Calculated properties

We ran r2SCAN shifted to the HSE06 gap on Ca2H3Cl [No. 164] and found that its n(0) is 2.03, its optical dielectric constant is 4.11, its real part of the complex refractive index at 589 nm is 2.14, its zero-frequency electronic birefringence Δn(0) is 0.118, its birefringence Δn at 589 nm is 0.180 and its E_onset (direct absorption, α = 1/μm) is 2.89 eV. When Ti3IrGa2 [No. 123] is calculated with r2SCAN, the interband part of Im ε(ω) at a photon energy of 0.5 eV is 61, the interband part of Im ε(ω) at a photon energy of 0.75 eV is 48, the interband part of Im ε(ω) at a photon energy of 1 eV is 39, the interband part of Im ε(ω) at a photon energy of 1.25 eV is 33, the interband part of Im ε(ω) at a photon energy of 1.5 eV is 28 and the interband part of Im ε(ω) at a photon energy of 2 eV is 23. We ran r2SCAN+U+rVV10 on Ta2VF12 [No. 2] and found that its magnetic moment is 0.20 Bohr magnetons per atom. When Tl3IBr2 [No. 164] is calculated with r2SCAN+rVV10 shifted to the HSE06 gap, the n(0) is 2.28, the optical dielectric constant is 5.20, the real part of the complex refractive index at 589 nm is 2.44, the zero-frequency electronic birefringence Δn(0) is 0.004, the birefringence Δn at 589 nm is 0.004 and the E_onset (direct absorption, α = 1/μm) is 2.70 eV. We ran r2SCAN+rVV10 on C8H6N6NiZn [No. 15] and found that its computed bandgap energy is 3.36 eV. When AgTiO3 [P-1] is calculated with r2SCAN, the conduction-band density-of-states effective mass is 7.1 m_0, the effective DOS Nc (T = 300 K) is 4.7e+20 per cm³, the separation between the lowest conduction band and the next one of the same spin is 0.00 eV, the effective mass of a hole (m*h) is 6.7 m_0, the hole density-of-states effective mass is 8.5 m_0 and the effective density of states in the valence band at room temperature is 6.2e+20 per cm³. We ran r2SCAN on KPb4O8 [No. 8] and found that its atomic volume is 16.3 Å³ per atom. We ran r2SCAN on La5Ag3 [No. 193] and found that its hyperbolic bandwidth is 0.00 eV and its average interband ε₂ between 800 and 2500 nm is 49. When Bi6GeTe10 [No. 166] is calculated with r2SCAN + spin-orbit coupling, the r²SCAN energy gap with spin-orbit interaction is 0.00 eV. When Y2Co5Si4 [No. 69] is calculated with r2SCAN, the N_4d(EF) of Y in states/(eV·Y atom) is 0.52, the N_3d(EF) of Co in states/(eV·Co atom) is 0.64 and the N_3p(EF) of Si in states/(eV·Si atom) is 0.26. When Y6GeTe5 [C2/m] is calculated with r2SCAN+rVV10, the atomic volume is 28.5 Å³ per atom. When Sr2Ir3ZnGe4 [P-4m2] is calculated with r2SCAN, the CIELAB lightness is 77, the redness (a*) is 3, the yellowness (b*) is 4 and the colour coordinate C* (CIELAB) is 4. When CsZr2(PO4)3 [R-3c] is calculated with r2SCAN, the elastic stiffness constant C11 is 149 GPa, the elastic stiffness constant C12 is 69.2 GPa, the elastic stiffness constant C13 is 103 GPa, the elastic stiffness constant C33 is 222 GPa, the elastic stiffness constant C44 is 84.3 GPa and the elastic stiffness constant C14 is -12.4 GPa. We ran r2SCAN on YHfTiIr2 [I-4m2] and found that its DOS(EF) (with SOC) is 0.85 per eV per atom and its cohesive energy with SOC is 6.39 eV per atom. When FeNi15Al4 [P4/mmm] is calculated with r2SCAN, the Fe magnetic moment is 3.20 Bohr magnetons. When YPdAl11 [C2/m] is calculated with r2SCAN, the mean Bader charge on yttrium atoms is 1.57 e, the mean Bader charge on palladium atoms is -2.87 e and the mean Bader charge on aluminum atoms is 0.12 e. When Mg3CoCl8 [No. 166] is calculated with HSE06, the computed bandgap energy is 4.41 eV. When CsRbAuSb [No. 11] is calculated with r2SCAN+rVV10, the mean Bader charge on cesium atoms is 0.72 e, the mean Bader charge on rubidium atoms is 0.73 e, the mean Bader charge on gold atoms is -0.71 e and the mean Bader charge on antimony atoms is -0.75 e. We ran r2SCAN on Mo2NiPt [No. 59] and found that its heat of formation is -0.17 eV per atom. We ran r2SCAN on CrMn5Co2 [No. 139] and found that its magnetic moment is 1.15 Bohr magnetons per atom. When ZrNb3Zn8 [No. 156] is calculated with r2SCAN, the magnetic moment is 0.00 Bohr magnetons per atom. When SeF [No. 1] is calculated with r2SCAN+rVV10, the heat of formation is -1.11 eV per atom. We ran r2SCAN on TlTaSi3O9 [P-6c2] and found that its computed smallest valence-to-conduction band separation at the same k-point is 4.80 eV and its computed electronic band gap Eg with SOC included is 4.60 eV. When LiVCl2F4 [No. 139] is calculated with r2SCAN + spin-orbit coupling, the spin-splitting energy ΔE (VB) is 0.00 meV, the coefficient α of the SOC-induced valence-band spin splitting is 0.00 eV Å, the conduction-electron spin splitting is 0.00 meV and the spin-splitting parameter α of the conduction band is 0.00 eV Å. We ran r2SCAN on IrZnIn2 [No. 194] and found that its worst-axis ρ0λ is 34.3 ×10⁻¹⁶ Ω m². When the 119Sn Mössbauer effect in KSn(SO4)F [No. 2] is calculated with r2SCAN, the Sn isomer shift δ (vs. CaSnO3 or SnO2) is 3.65 mm/s, the QS(Sn) is 2.01 mm/s, the EFG tensor eigenvalue Vzz for Sn is -24.0 ×10²¹ V/m² and the asymmetry parameter η of the Sn EFG tensor is 0.21. When C12H22N6O10 [No. 2] is calculated with r2SCAN+rVV10, the conduction-band density-of-states effective mass is 11 m_0, the effective DOS Nc (T = 300 K) is 9.6e+20 per cm³, the E_CB2 − E_CB1 is 0.19 eV, the effective mass of a hole (m*h) is 28 m_0, the hole density-of-states effective mass is 18 m_0 and the effective density of states in the valence band at room temperature is 2e+21 per cm³. We ran r2SCAN on Hf4AlGe [P4/mcc] and found that its reflectivity (450 nm) is 47 %, its reflectivity (550 nm) is 45 %, its reflectivity (633 nm) is 44 % and its reflectivity (650 nm) is 45 %. We ran HSE06 on Cs2Ag2ZrTe4 [No. 21] and found that its computed smallest valence-to-conduction band separation at the same k-point is 2.32 eV, its computed electronic band gap Eg with SOC included is 1.95 eV and its computed Eg^dir (with SOC) is 2.29 eV. When La6SbS4 [No. 63] is calculated with r2SCAN+rVV10, the DOS at the Fermi level is 0.68 per eV per atom. When AcCuIO6 [No. 5] is calculated with r2SCAN, the hole effective mass along the b axis is 4.5 m_0, the hole effective mass at 14° from the a axis is 12 m_0 and the effective hole mass along a direction tilted 14° from the normal to the a–b plane is 50 m_0. When Zn3BeTe4 [No. 121] is calculated with r2SCAN+rVV10, the energy offset between the first and second valence bands is 0.00 eV.